Simulation summary

* KMnZrSe3 [Cmcm, No. 63]: r2SCAN+rVV10 closest Mn–Se contact distance 2.45 Å, closest Zr–Se contact distance 2.75 Å, closest K–Se contact distance 3.26 Å
* EuIr2B2 [Fddd, No. 70]: r2SCAN reflectivity at 450 nm 39 %, reflectivity at 550 nm 39 %, reflectivity at 633 nm 38 %, reflectivity at 650 nm 38 %
* Gd2HfO5 [Cmcm, No. 63]: r2SCAN shear modulus of elasticity 44.7 GPa, E-modulus 122 GPa, lateral contraction ratio ν 0.36, D_calc 7.42 g cm⁻³, inverse volume compressibility 148 GPa, universal elastic anisotropy index 3.1
* Y2Pd2Al [Immm, No. 71]: r2SCAN D(EF) 0.57 per eV per atom
* Sr2CaAg4Zn3 [P-4m2]: r2SCAN heat of formation -0.2 eV/atom
* Sc4Rh7Ge6 [Im-3m, No. 229]: r2SCAN closest Rh–Ge contact distance 2.53 Å, closest Sc–Rh contact distance 2.87 Å
* CuSe6Br2 [P-1, No. 2]: HSE06 calculated electronic band gap 1.2 eV
* CrPaF6 [I4/mmm, No. 139]: r2SCAN+U electron density-of-states effective mass 8.0 mₑ, conduction band effective density of states Nc at 300 K 5.7e+20 per cm³, energy separation to the next conduction band of the same spin 0.48 eV, ΔE from CBM to opposite-spin CBM 0.69 eV, density-of-states mass md* for holes 32 mₑ, 300 K effective density of valence-band states NV 4.5e+21 per cm³
* Hf4Ru5Al [P4/mmm, No. 123]: r2SCAN plasma energy 4.19 eV, vF,rms 7.50 ×10⁵ m/s, electrical resistivity times electron MFP 22.1 ×10⁻¹⁶ Ω m², lowest plasma frequency ωp 3.23 eV, ωp,max 4.59 eV, ρλ along the most favorable axis 18.8 ×10⁻¹⁶ Ω m²
* Hg2TlBr [Cmcm, No. 63]: r2SCAN+rVV10 calculated fundamental gap including spin–orbit effects 0.00 eV
* potassium hexachloromolybdate(III) (K3MoCl6) [P2_1/c, No. 14]: r2SCAN+U+rVV10 bulk modulus B 22 GPa
* PdC10N2H8I2Cl2 [P-1, No. 2]: r2SCAN+rVV10 heat of formation -0.1 eV/atom